Simulation summary

[DFT (PBE)] Pu2C3-type lanthanum sesquicarbide: mean density of states in a window of roughly ±0.4 eV centred on EF = 0.669 states/eV per atom
[DFT (PBE)] Mo3SnS8 in Pmm2, orthorhombic: mean density of states in a window of roughly ±0.4 eV centred on EF = 0.210 states/eV per atom
[GFN1-xTB (tight binding)] Nb3MoS7Se in P3m1, trigonal, biaxial ε∥ = +0.5%, (0001) plane: mean density of states in a window of roughly ±0.4 eV centred on EF = 0.744 states/eV per atom, strain energy = 0.510 meV per atom, average in-plane stress (σxx + σyy)/2 (tensile > 0) = 0.717 GPa
[DFT (r2SCAN)] ReMoO6 in P4212, tetragonal: mean density of states in a window of roughly ±0.4 eV centred on EF = 0.163 states/eV per atom
[DFT (PBEsol)] WMoRuO9 in P4mm, tetragonal, biaxial ε∥ = +2%, (110) plane (remark: doubtful): mean density of states in a window of roughly ±0.4 eV centred on EF = 0.305 states/eV per atom, strain energy = 9.899 meV per atom, average in-plane stress (σxx + σyy)/2 (tensile > 0) = 5.474 GPa
[DFT (LDA)] TiZrTaNbS8 in P2/m, monoclinic, same cell size and shape as HfZrTaNbS8 (remark: doubtful): mean density of states in a window of roughly ±0.4 eV centred on EF = 0.430 states/eV per atom
[DFT (PBEsol)] WRu3O8 in Cmmm, orthorhombic: mean density of states in a window of roughly ±0.4 eV centred on EF = 0.483 states/eV per atom
[DFT (PBE)] LiIr6P4 in P-6m2, hexagonal: mean density of states in a window of roughly ±0.4 eV centred on EF = 0.404 states/eV per atom
[DFT (r2SCAN)] Pb2Si4CGe5 in P3m1, trigonal, under an applied pressure of 1.5 GPa: mean density of states in a window of roughly ±0.4 eV centred on EF = 0.307 states/eV per atom
[DFT (PBEsol)] Ta4Nb4SiCN4 in C222, orthorhombic, biaxial ε∥ = -3%, (001) plane: mean density of states in a window of roughly ±0.4 eV centred on EF = 0.396 states/eV per atom, strain energy = 37.91 meV per atom, average in-plane stress (σxx + σyy)/2 (tensile > 0) = -16.64 GPa
[DFT (r2SCAN)] RbTaF3 in Pm-3m, cubic, same cell size and shape as RbVF3 (remark: doubtful: a missing or small moment may come from starting with too little spin, or none): mean density of states in a window of roughly ±0.4 eV centred on EF = 0.852 states/eV per atom
[DFT (r2SCAN)] ScNbB2 in Pmc21, orthorhombic: mean density of states in a window of roughly ±0.4 eV centred on EF = 0.478 states/eV per atom
[PBE+D3(BJ)] TaW3S8 in Pmm2, orthorhombic, biaxial ε∥ = +2%, (010) plane: mean density of states in a window of roughly ±0.4 eV centred on EF = 0.212 states/eV per atom, strain energy = 12.07 meV per atom, average in-plane stress (σxx + σyy)/2 (tensile > 0) = 5.384 GPa
[DFT (r2SCAN)] Nb3Te4 in P63/m, hexagonal, -2% strain applied along the [1-100] axis: mean density of states in a window of roughly ±0.4 eV centred on EF = 0.385 states/eV per atom, strain energy = 2.411 meV per atom, uniaxial stress σ (positive in tension) = -1.430 GPa
[vdW-DF-cx] MnFePd in I4mm, tetragonal, same cell size and shape as MnFeNi: mean density of states in a window of roughly ±0.4 eV centred on EF = 1.181 states/eV per atom, maximum atom-resolved spin moment = 1.214 Bohr magnetons
[DFT (r2SCAN)] Ti2Ta2NbVC6 in Amm2, orthorhombic, -1.5% strain applied along the [001] axis: mean density of states in a window of roughly ±0.4 eV centred on EF = 0.377 states/eV per atom, strain energy = 4.394 meV per atom, uniaxial stress σ (positive in tension) = -8.996 GPa